Calculated properties

anatase TiO2 (I41/amd), Mg on Ti's site next to N on O's site, charge 0, C1 symmetry, local vibrational mode: the only one, mainly a stretch of O-N; RPBE at r2SCAN's lattice (remark: its lab check passed, but had no case like this); harmonic wavenumber ν̃ 1024 cm-1